Relaxed structures from a DFT study of Mo on Al's site near the interface of amorphous Al2O3 on amorphous InGa3Zn2O8

They can include metastable forms and reference structures, such as a clean host or a free molecule. Learned potentials proposed many of the starting structures, and made any amorphous part.

A periodic cell (Al51Ga30In10MoO158Zn20, charge +3), relaxed in r2SCAN:
270
Lattice="11 0 0 0 11 0 0 0 25.3497" pbc="T T T"
O 7.86 9.377 0.218
Ga 8.327 3.904 0.271
O 0.29 9.924 0.289
In 2.519 3.911 0.444
Zn 7.495 0.304 0.629
Zn 3.625 0.692 0.702
O 5.591 7.2 0.674
Ga 5.538 5.239 0.939
Ga 9.589 9.107 0.919
Ga 3.462 7.357 0.978
O 8.965 5.476 1.104
O 5.837 3.207 1.204
O 3.688 5.481 1.162
In 0.002 6.21 1.249
O 1.537 7.741 1.186
O 8.992 2.837 1.636
O 3.026 2.309 1.689
Zn 10.933 2.89 1.717
O 3.312 10.111 1.732
O 0.399 1.015 1.776
Zn 1.467 9.693 1.891
O 8.997 10.56 2.124
O 6.271 0.352 2.163
O 0.807 4.479 2.328
O 9.876 7.799 2.321
Ga 6.045 2.092 2.61
Zn 8.311 6.417 2.711
O 6.032 5.512 2.77
O 3.963 7.831 2.764
Ga 10.309 0.381 3.127
O 7.269 8.006 3.065
Zn 8.672 3.697 3.283
Ga 5.645 7.281 3.312
Ga 3.894 9.879 3.44
In 7.308 10.018 3.425
Ga 2.832 2.009 3.459
O 0.385 9.829 3.582
O 4.66 2.545 3.865
Zn 4.787 4.577 3.864
O 0.966 6.728 3.874
O 7.275 2.445 3.954
Ga 10.719 8.072 3.952
O 2.905 0.35 4.15
Ga 1.286 4.831 4.072
O 10.036 1.838 4.272
O 8.746 5.278 4.275
Zn 2.82 7.141 4.272
O 5.455 9.803 4.408
O 1.764 2.945 4.594
O 3.134 5.216 4.671
O 8.63 10.684 4.941
O 2.984 8.9 5.03
O 5.22 7.224 5.148
Zn 1.616 10.307 5.066
Ga 8.349 1.535 5.189
Ga 5.518 2.469 5.547
O 5.927 4.275 5.598
O 10.129 8.045 5.67
Zn 10.77 2.907 5.803
O 0.561 4.715 5.831
Ga 4.657 8.851 5.938
O 6.721 1.238 6.212
In 7.843 5.03 6.164
O 8.816 2.918 6.449
Zn 4.847 5.85 6.38
In 2.486 3.881 6.5
Zn 10.787 6.331 6.595
O 4.072 2.416 6.744
In 9.134 9.588 6.673
O 0.674 10.353 6.702
O 4.567 10.441 6.995
O 7.13 9.173 7.253
O 0.989 2.458 7.444
Ga 6.34 10.818 7.364
Zn 1.776 0.677 7.51
O 9.202 5.784 7.479
O 6.354 5.971 7.643
O 1.331 7.058 7.551
O 3.687 5.074 7.743
O 4.279 8.027 7.738
Ga 0.902 8.787 7.738
O 8.886 0.299 8.058
In 8.02 2.232 8.336
Ga 4.488 1.906 8.459
O 10.156 8.941 8.476
Zn 2.964 6.738 8.614
O 6.148 1.121 8.743
Ga 3.916 9.736 8.657
In 6.222 7.789 8.75
O 3.165 0.727 8.869
Ga 5.456 4.803 8.925
O 2.109 9.432 8.927
O 7.132 3.95 9.122
Ga 0.352 2.652 9.188
Zn 8.768 5.142 9.216
O 9.633 3.188 9.527
O 4.5 3.269 9.689
O 5.482 9.62 9.686
Ga 9.595 10.885 9.741
Ga 9.57 7.864 9.841
O 0.198 0.884 9.901
O 1.566 3.854 9.917
O 4.904 6.278 9.932
O 7.855 7.229 9.924
Zn 1.882 10.976 10.227
O 10.194 6.223 10.311
Zn 6.315 0.168 10.563
O 8.217 0.864 10.648
O 2.353 6.944 10.708
Ga 3.086 3.265 10.84
O 9.809 9.416 10.961
In 0.907 5.492 11.098
O 2.936 9.825 11.328
O 2.468 1.657 11.548
In 8.941 2.62 11.516
Zn 7.673 6.338 11.677
Ga 4.261 6.438 11.668
O 5.289 0.988 12.032
O 10.829 3.779 12.039
O 3.389 4.684 12.022
Ga 2.174 8.351 11.977
O 8.082 4.468 12.072
O 5.938 6.933 12.375
Zn 3.723 0.05 12.532
Ga 1.163 1.237 12.78
Ga 9.769 8.972 12.757
O 0.545 8.177 12.939
O 10.358 1.588 13.002
O 3.449 7.525 13.048
O 8.378 7.801 12.959
O 0.678 5.508 13.336
Ga 6.096 1.798 13.413
Ga 6.619 8.251 13.513
O 7.941 2.111 13.568
O 5.868 3.624 13.628
O 1.957 10.842 13.587
Al 7.601 4.13 13.724
Zn 4.054 4.194 13.724
Mo 0.043 3.767 13.831
O 6.494 10.054 13.794
O 1.547 2.676 13.931
O 9.711 10.087 14.243
Al 0.688 6.999 14.293
Ga 9.291 0.959 14.512
O 9.374 4.047 14.518
O 7.422 5.613 14.735
Al 3.75 7.561 14.863
O 4.184 5.729 15
O 5.759 7.635 15.117
O 5.495 1.363 15.153
O 10.253 7.268 15.229
O 3.425 9.313 15.212
O 2.077 6.858 15.294
Al 2.042 10.424 15.306
Al 6.427 10.828 15.351
O 3.296 3.45 15.527
O 10.561 2.166 15.587
O 0.899 4.348 15.602
Al 5.845 5.832 15.644
Al 8.672 6.527 15.738
Al 9.922 9.027 15.738
Al 2.594 5.2 15.834
O 8.074 0.357 15.897
Al 1.618 2.577 15.857
O 2.276 0.989 16.062
O 8.282 8.297 16.064
O 0.58 9.681 16.077
Al 4.8 2.703 16.207
Al 9.666 3.501 16.485
O 5.8 4.165 16.489
O 5.754 9.8 16.575
O 8.995 5.143 16.833
Al 6.639 8.251 16.785
O 8.037 2.821 16.933
Al 4.109 9.33 16.914
O 6.814 6.394 17.136
O 4.113 7.594 17.053
Al 7.318 4.422 17.38
Al 7.971 1.157 17.523
O 2.633 5.292 17.58
O 2.821 10.198 17.591
O 4.335 1.948 17.692
O 1.564 2.667 17.748
Al 1.082 9.61 17.853
Al 2.705 1.018 17.962
O 10.267 3.429 18.193
Al 2.914 6.959 18.172
O 1.46 7.925 18.221
O 10.312 9.118 18.318
O 6.566 0.58 18.359
O 9.45 0.825 18.429
Al 1.369 4.372 18.471
O 6.951 8.518 18.51
O 0.962 0.287 18.59
Al 10.966 1.841 18.626
O 0.202 5.679 18.582
Al 9.548 5.028 19.009
Al 7.344 6.823 18.976
Al 10.831 7.418 19.001
O 7.603 4.756 19.082
O 9.088 6.818 19.066
Al 5.194 1.525 19.246
Al 9.551 10.302 19.411
O 4.69 9.331 19.492
Al 6.427 9.968 19.545
O 3.399 0.929 19.688
O 3.526 6.763 19.785
O 2.02 4.265 20.142
O 6.021 6.398 20.075
O 6.062 2.845 20.173
O 0.568 1.967 20.283
O 8.059 10.236 20.256
Al 1.1 0.199 20.512
Al 4.95 7.822 20.541
O 5.681 0.398 20.626
Al 6.206 4.645 20.556
O 2.144 9.739 20.573
O 9.908 4.699 20.71
O 0.268 7.45 20.718
Al 3.851 10.443 20.682
O 10.53 10.425 20.829
Al 3.059 5.52 20.921
Al 1.433 3.039 21.318
O 6.358 8.733 21.29
O 4.475 4.583 21.414
Al 6.678 1.688 21.56
Al 0.16 5.813 21.626
Al 1.792 8.18 21.556
O 3.699 8.256 21.832
O 8.355 2.378 21.95
Al 7.699 9.652 21.902
O 7.274 4.898 22.026
O 1.917 6.293 22.004
Al 8.934 4.221 22.126
O 1.117 0.463 22.297
O 2.804 2.458 22.297
O 0.554 4.027 22.437
O 3.972 10.915 22.502
Al 10.706 10.251 22.632
Al 4.246 3.389 22.701
O 9.174 9.092 22.732
O 7.097 0.146 22.773
O 9.853 5.983 22.844
O 5.722 2.452 22.871
O 0.894 8.877 23.043
Al 2.587 0.837 23.085
O 5.076 6.42 23.34
Al 6.644 5.789 23.43
Al 4.276 7.931 23.45
Al 5.447 10.826 23.515
Al 8.762 1.731 23.565
Al 9.327 7.491 23.554
O 10.075 0.57 23.919
O 9.342 3.6 23.926
O 7.641 7.147 23.993
O 5.502 9.135 24.046
Al 0.106 3.999 24.103
O 4.131 3.507 24.458
O 2.968 8.051 24.618
O 2.18 0.573 24.736
Al 5.772 2.593 24.777
O 6.71 4.617 24.815
Al 1.137 8.421 24.783
O 5.205 0.853 24.928
O 7.592 1.961 24.887
O 0.977 5.208 25.009
O 10.346 7.732 24.989
Al 6.652 8.213 25.043
O 0.602 2.639 25.116
Al 0.482 0.782 25.27

A periodic cell (Al51Ga30In10MoO158Zn20, charge +3), relaxed in r2SCAN:
270
Lattice="11 0 0 0 11 0 0 0 25.3497" pbc="T T T"
O 7.861 9.383 0.212
Ga 8.324 3.91 0.271
O 0.279 9.922 0.284
In 2.513 3.916 0.448
Zn 7.507 0.312 0.639
Zn 3.61 0.69 0.692
O 5.586 7.208 0.669
Ga 5.535 5.248 0.94
Ga 9.583 9.105 0.922
Ga 3.452 7.363 0.978
O 8.957 5.481 1.107
O 5.832 3.212 1.204
O 3.684 5.487 1.158
In 10.995 6.211 1.244
O 1.527 7.742 1.181
O 8.99 2.841 1.634
O 3.013 2.305 1.683
Zn 10.931 2.887 1.714
O 3.297 10.113 1.728
O 0.385 1.009 1.774
Zn 1.451 9.696 1.894
O 8.99 10.562 2.123
O 6.271 0.356 2.162
O 0.804 4.48 2.319
O 9.872 7.799 2.324
Ga 6.045 2.095 2.609
Zn 8.305 6.411 2.725
O 6.029 5.521 2.769
O 3.955 7.835 2.761
Ga 10.297 0.382 3.137
O 7.267 8.009 3.067
Zn 8.679 3.689 3.29
Ga 5.639 7.29 3.313
Ga 3.879 9.88 3.437
In 7.301 10.022 3.431
Ga 2.827 2.009 3.456
O 0.376 9.831 3.591
O 4.655 2.549 3.858
Zn 4.787 4.58 3.862
O 0.96 6.729 3.872
O 7.274 2.447 3.955
Ga 10.712 8.072 3.959
O 2.891 0.35 4.149
Ga 1.28 4.831 4.066
O 10.025 1.85 4.275
O 8.744 5.271 4.287
Zn 2.815 7.141 4.268
O 5.442 9.797 4.4
O 1.757 2.949 4.585
O 3.129 5.217 4.665
O 8.641 10.683 4.934
O 2.971 8.9 5.03
O 5.206 7.226 5.145
Zn 1.608 10.311 5.082
Ga 8.341 1.532 5.201
Ga 5.516 2.469 5.54
O 5.928 4.276 5.596
O 10.12 8.035 5.681
Zn 10.751 2.919 5.811
O 0.556 4.719 5.826
Ga 4.644 8.852 5.936
O 6.703 1.215 6.181
In 7.845 5.013 6.183
Zn 4.85 5.848 6.376
O 8.802 2.903 6.476
In 2.483 3.879 6.489
Zn 10.778 6.325 6.603
O 4.07 2.427 6.732
In 9.139 9.592 6.679
O 0.642 10.332 6.708
O 4.56 10.439 6.991
O 7.13 9.174 7.25
O 0.979 2.472 7.441
Ga 6.335 10.818 7.354
O 9.21 5.753 7.501
Zn 1.703 0.665 7.558
O 6.352 5.978 7.643
O 1.306 7.048 7.593
O 3.683 5.076 7.737
O 4.273 8.03 7.738
Ga 0.882 8.779 7.768
O 8.883 0.295 8.045
Ga 4.471 1.911 8.446
In 8.021 2.22 8.391
O 10.142 8.953 8.525
Zn 2.97 6.742 8.609
O 6.129 1.126 8.724
In 6.225 7.795 8.747
Ga 3.908 9.743 8.653
O 3.15 0.735 8.862
Ga 5.448 4.806 8.921
O 2.102 9.444 8.929
O 7.121 3.956 9.117
Ga 0.338 2.67 9.182
Zn 8.752 5.146 9.245
O 9.635 3.203 9.578
O 4.485 3.273 9.683
O 5.477 9.621 9.68
Ga 9.598 10.871 9.733
O 0.207 0.875 9.824
O 1.55 3.872 9.921
O 4.892 6.284 9.928
O 7.854 7.222 9.932
Ga 9.561 7.882 9.906
Zn 1.884 10.993 10.239
O 10.177 6.23 10.378
Zn 6.303 0.173 10.547
O 8.196 0.891 10.579
O 2.35 6.977 10.717
Ga 3.076 3.277 10.837
O 9.788 9.436 11.013
In 0.923 5.513 11.083
O 2.953 9.853 11.327
O 2.439 1.686 11.553
In 8.977 2.568 11.563
Zn 7.707 6.333 11.695
Ga 4.276 6.46 11.668
O 5.305 1.009 12.024
O 3.368 4.704 12.02
Ga 2.187 8.385 11.986
O 10.865 3.736 12.139
O 8.12 4.458 12.071
O 5.963 6.931 12.377
Zn 3.713 0.116 12.522
Ga 1.107 1.252 12.771
O 10.286 1.276 12.837
Ga 9.779 9.025 12.832
O 3.474 7.553 13.039
O 8.418 7.795 12.986
O 0.578 8.265 12.99
O 0.668 5.633 13.345
Ga 6.122 1.807 13.407
Ga 6.655 8.25 13.516
O 7.97 2.14 13.588
O 5.881 3.633 13.611
O 1.997 10.903 13.582
Al 7.612 4.142 13.717
Zn 4.07 4.199 13.705
O 6.53 10.055 13.777
O 1.463 2.682 13.941
Mo 0.077 3.939 13.899
Al 0.719 7.11 14.351
O 9.711 10.045 14.377
Ga 9.327 0.928 14.499
O 9.387 4.13 14.534
O 7.425 5.622 14.735
Al 3.789 7.588 14.843
O 4.206 5.741 14.975
O 5.498 1.36 15.137
O 5.766 7.644 15.112
O 3.463 9.34 15.203
O 2.126 6.892 15.31
O 10.297 7.27 15.328
Al 2.076 10.447 15.276
Al 6.447 10.826 15.334
O 3.304 3.452 15.503
O 10.528 2.19 15.579
O 0.972 4.417 15.597
Al 5.855 5.838 15.638
Al 8.696 6.519 15.733
Al 1.621 2.587 15.839
Al 2.655 5.229 15.841
O 8.067 0.379 15.893
Al 9.946 9.017 15.925
O 2.28 1.002 16.071
O 8.276 8.261 16.09
O 0.663 9.66 16.058
Al 4.805 2.698 16.191
Al 9.588 3.465 16.499
O 5.779 4.172 16.475
O 5.785 9.806 16.57
O 8.965 5.129 16.847
Al 6.635 8.239 16.797
O 7.965 2.819 16.944
Al 4.138 9.355 16.899
O 4.145 7.624 17.067
O 6.773 6.38 17.159
Al 7.277 4.438 17.398
Al 7.948 1.151 17.519
O 2.69 5.316 17.588
O 2.865 10.216 17.607
O 4.337 1.962 17.688
O 1.548 2.698 17.731
Al 1.136 9.621 17.822
Al 2.716 1.031 17.956
O 10.197 3.396 18.19
Al 2.947 6.989 18.18
O 1.469 7.935 18.221
O 10.279 9.117 18.154
O 6.553 0.573 18.368
O 9.443 0.807 18.402
Al 1.431 4.391 18.466
O 0.212 5.651 18.538
O 6.957 8.516 18.521
O 0.964 0.289 18.563
Al 10.951 1.843 18.61
Al 9.547 5.01 18.983
Al 7.347 6.818 18.984
O 9.102 6.815 19.034
Al 10.844 7.39 18.956
O 7.591 4.769 19.096
Al 5.194 1.533 19.248
Al 9.548 10.276 19.357
O 4.697 9.335 19.505
Al 6.429 9.972 19.547
O 3.397 0.944 19.687
O 3.528 6.774 19.799
O 2.033 4.27 20.144
O 6.024 6.409 20.094
O 6.058 2.854 20.173
O 8.072 10.23 20.241
O 0.569 1.964 20.262
Al 1.105 0.195 20.483
O 5.681 0.407 20.631
Al 6.204 4.653 20.565
Al 4.957 7.832 20.559
O 2.156 9.741 20.557
O 9.908 4.709 20.691
O 0.275 7.449 20.675
Al 3.857 10.454 20.68
O 10.549 10.377 20.768
Al 3.063 5.529 20.934
Al 1.424 3.038 21.308
O 6.361 8.748 21.301
O 4.473 4.585 21.423
Al 1.795 8.184 21.541
Al 6.677 1.7 21.559
Al 0.151 5.822 21.609
O 3.696 8.261 21.839
O 8.355 2.386 21.942
Al 7.705 9.666 21.896
O 7.274 4.901 22.03
O 1.903 6.3 21.999
Al 8.939 4.231 22.119
O 1.103 0.457 22.267
O 2.79 2.458 22.294
O 0.538 4.025 22.425
O 3.966 10.922 22.499
Al 10.704 10.244 22.6
Al 4.236 3.384 22.703
O 9.178 9.097 22.716
O 7.102 0.157 22.771
O 9.845 5.996 22.822
O 5.717 2.454 22.871
O 0.89 8.875 23.027
Al 2.569 0.831 23.072
O 5.075 6.43 23.333
Al 6.641 5.794 23.431
Al 9.322 7.498 23.547
Al 4.273 7.94 23.456
Al 5.446 10.836 23.512
Al 8.754 1.732 23.559
O 10.072 0.569 23.898
O 9.337 3.609 23.922
O 7.638 7.155 23.989
O 5.498 9.146 24.047
Al 0.104 3.991 24.097
O 4.122 3.507 24.458
O 2.96 8.057 24.617
O 2.164 0.563 24.722
Al 5.766 2.596 24.78
O 6.705 4.623 24.816
Al 1.13 8.424 24.776
O 5.194 0.859 24.926
O 7.588 1.964 24.885
O 0.97 5.204 25.002
O 10.341 7.731 24.982
Al 6.649 8.221 25.041
O 0.594 2.631 25.111
Al 0.469 0.777 25.264

A periodic cell (Al51Ga30In10MoO158Zn20, charge +2, net moment 1 μB), relaxed in r2SCAN:
270
Lattice="11 0 0 0 11 0 0 0 25.3497" pbc="T T T"
O 7.859 9.377 0.211
Ga 8.327 3.902 0.271
O 0.275 9.913 0.283
In 2.511 3.909 0.444
Zn 7.513 0.31 0.651
Zn 3.608 0.679 0.692
O 5.589 7.201 0.681
Ga 5.534 5.246 0.949
Ga 9.579 9.099 0.923
Ga 3.442 7.355 0.993
O 8.949 5.476 1.113
O 5.818 3.209 1.206
O 3.679 5.479 1.157
In 10.986 6.202 1.245
O 1.517 7.735 1.189
O 8.993 2.833 1.63
O 3.003 2.296 1.678
Zn 10.935 2.876 1.715
O 3.291 10.098 1.724
O 0.372 0.996 1.777
Zn 1.44 9.701 1.9
O 8.98 10.558 2.121
O 6.267 0.358 2.167
O 0.798 4.476 2.318
O 9.862 7.795 2.319
Ga 6.04 2.099 2.614
Zn 8.294 6.402 2.735
O 6.015 5.521 2.781
O 3.941 7.822 2.773
Ga 10.279 0.379 3.15
O 7.259 8.004 3.076
Zn 8.696 3.674 3.296
Ga 5.628 7.293 3.332
Ga 3.862 9.869 3.439
In 7.29 10.02 3.44
Ga 2.822 2.011 3.455
O 0.367 9.83 3.593
O 4.646 2.551 3.857
Zn 4.773 4.584 3.877
O 0.945 6.725 3.872
O 7.27 2.457 3.951
Ga 10.699 8.072 3.956
O 2.875 0.346 4.134
Ga 1.269 4.824 4.069
O 10.006 1.865 4.271
O 8.732 5.26 4.29
Zn 2.795 7.141 4.293
O 5.428 9.777 4.391
O 1.75 2.951 4.576
O 3.113 5.218 4.67
O 8.652 10.69 4.917
O 2.957 8.907 5.031
Zn 1.599 10.329 5.095
Ga 8.318 1.532 5.209
O 5.185 7.224 5.161
Ga 5.498 2.466 5.545
O 5.907 4.276 5.604
O 10.065 8.02 5.656
Zn 10.724 2.912 5.826
O 0.532 4.709 5.823
Ga 4.628 8.854 5.951
O 6.667 1.179 6.135
In 7.818 5.006 6.186
Zn 4.815 5.852 6.394
O 8.771 2.889 6.493
In 2.457 3.873 6.505
Zn 10.751 6.327 6.585
O 4.055 2.439 6.728
In 9.12 9.589 6.674
O 0.582 10.316 6.685
O 4.543 10.446 6.985
O 7.099 9.171 7.218
O 0.962 2.455 7.418
Ga 6.319 10.821 7.364
O 9.184 5.76 7.486
O 1.305 7.052 7.525
Zn 1.609 0.616 7.642
O 3.651 5.087 7.745
O 6.323 5.992 7.651
O 4.231 8.039 7.761
Ga 0.855 8.765 7.755
O 8.848 0.281 8.049
Ga 4.451 1.923 8.441
In 8.026 2.227 8.447
O 10.119 8.931 8.5
O 6.121 1.155 8.705
Zn 2.913 6.729 8.655
In 6.188 7.817 8.749
Ga 3.877 9.768 8.653
O 3.14 0.745 8.868
Ga 5.44 4.822 8.934
O 2.055 9.502 8.891
O 7.12 3.983 9.118
Ga 0.354 2.693 9.169
Zn 8.752 5.139 9.233
O 9.655 3.224 9.563
O 5.473 9.672 9.646
O 0.222 0.874 9.748
O 4.492 3.285 9.674
Ga 9.591 10.899 9.739
O 1.587 3.904 9.836
O 4.864 6.296 9.949
Ga 9.511 7.913 9.9
O 7.79 7.317 9.965
Zn 1.889 0.017 10.284
O 10.073 6.238 10.358
Zn 6.307 0.211 10.538
O 8.208 0.965 10.557
O 2.187 6.946 10.633
Ga 3.07 3.312 10.821
O 9.787 9.464 11
In 0.799 5.449 11.073
O 2.963 9.822 11.305
O 2.441 1.71 11.522
In 9.104 2.581 11.612
Zn 7.804 6.328 11.694
Ga 4.383 6.389 11.724
Ga 2.184 8.322 11.901
O 5.316 0.996 12.035
O 3.449 4.685 12.031
O 10.985 3.639 12.082
O 8.189 4.462 12.105
O 6.043 6.877 12.417
Zn 3.701 0.117 12.503
O 10.29 1.138 12.805
Ga 1.101 1.363 12.772
Ga 9.82 9.073 12.832
O 3.495 7.514 12.971
O 8.48 7.806 12.981
O 0.614 8.324 12.994
O 0.641 5.695 13.263
Ga 6.163 1.805 13.398
Ga 6.718 8.227 13.531
O 2.006 10.971 13.546
O 8.007 2.137 13.603
O 5.914 3.629 13.612
Zn 4.075 4.135 13.731
Al 7.646 4.133 13.736
O 6.568 10.031 13.775
Mo 0.08 4.027 13.936
O 1.463 2.715 13.981
Al 0.726 7.124 14.319
O 9.713 10.025 14.413
Ga 9.378 0.921 14.528
O 9.393 4.117 14.604
O 7.447 5.619 14.757
Al 3.791 7.556 14.785
O 4.218 5.724 14.97
O 5.527 1.347 15.125
O 5.771 7.631 15.105
O 3.446 9.317 15.147
Al 2.066 10.453 15.212
O 2.138 6.868 15.269
O 10.324 7.256 15.341
Al 6.474 10.815 15.324
O 3.344 3.432 15.514
Al 5.865 5.825 15.638
O 10.508 2.087 15.665
O 1.003 4.37 15.693
Al 8.729 6.497 15.744
Al 1.633 2.571 15.835
Al 2.659 5.211 15.849
O 8.074 0.365 15.909
Al 9.959 8.999 15.947
O 0.692 9.645 16.042
O 2.303 0.976 16.065
O 8.283 8.229 16.101
Al 4.837 2.678 16.187
Al 9.62 3.445 16.501
O 5.807 4.154 16.472
O 5.785 9.796 16.55
Al 6.63 8.223 16.794
Al 4.13 9.343 16.822
O 8.979 5.123 16.893
O 7.995 2.816 16.992
O 4.15 7.624 17.066
O 6.758 6.368 17.178
Al 7.29 4.43 17.41
Al 7.97 1.138 17.523
O 2.692 5.313 17.599
O 2.908 10.199 17.618
O 4.373 1.941 17.683
O 1.593 2.649 17.748
Al 1.171 9.617 17.795
Al 2.745 1.018 17.944
O 10.281 9.114 18.124
O 10.279 3.411 18.19
Al 2.958 6.987 18.182
O 1.48 7.939 18.228
O 6.575 0.555 18.378
O 9.457 0.805 18.424
Al 1.392 4.371 18.43
O 0.214 5.674 18.539
O 6.952 8.515 18.518
O 0.983 0.256 18.565
Al 10.986 1.821 18.587
Al 9.553 5.025 18.966
Al 7.344 6.818 18.985
O 9.1 6.829 19.048
Al 10.849 7.4 18.955
O 7.593 4.769 19.11
Al 5.211 1.524 19.247
Al 9.556 10.263 19.352
Al 6.439 9.976 19.532
O 4.722 9.328 19.559
O 3.423 0.938 19.685
O 3.531 6.777 19.806
O 2.009 4.261 20.124
O 6.028 6.408 20.106
O 6.064 2.852 20.174
O 8.08 10.196 20.244
O 0.574 1.935 20.258
Al 1.107 0.173 20.481
O 5.706 0.408 20.642
Al 6.212 4.652 20.563
Al 4.966 7.827 20.59
O 2.175 9.735 20.576
O 9.905 4.71 20.68
O 0.279 7.453 20.677
Al 3.868 10.458 20.685
O 10.556 10.347 20.766
Al 3.052 5.512 20.909
Al 1.416 3.028 21.291
O 4.467 4.579 21.415
O 6.372 8.713 21.363
Al 1.807 8.169 21.545
Al 6.68 1.704 21.56
Al 0.148 5.817 21.593
O 8.359 2.379 21.942
O 3.693 8.233 21.865
Al 7.711 9.655 21.903
O 7.278 4.891 22.035
O 1.898 6.275 21.99
Al 8.947 4.224 22.114
O 1.102 0.44 22.27
O 2.784 2.45 22.287
O 0.52 4 22.416
O 3.974 10.92 22.503
Al 10.71 10.226 22.6
Al 4.232 3.379 22.695
O 9.186 9.088 22.725
O 7.119 0.154 22.786
O 9.848 5.988 22.817
O 5.718 2.454 22.871
O 0.896 8.859 23.033
Al 2.568 0.824 23.07
Al 6.647 5.783 23.437
O 5.079 6.413 23.36
Al 9.325 7.486 23.548
Al 4.276 7.924 23.476
Al 5.453 10.827 23.518
Al 8.74 1.709 23.557
O 10.069 0.56 23.9
O 9.332 3.602 23.925
O 7.643 7.143 24
Al 0.101 3.977 24.092
O 5.491 9.14 24.069
O 4.115 3.499 24.451
O 2.958 8.042 24.631
O 2.161 0.555 24.721
Al 5.761 2.594 24.781
O 6.704 4.612 24.822
Al 1.128 8.412 24.782
O 5.191 0.857 24.925
O 7.584 1.958 24.89
O 0.963 5.193 24.999
O 10.341 7.719 24.983
Al 6.65 8.21 25.048
O 0.593 2.621 25.11
Al 0.464 0.768 25.263
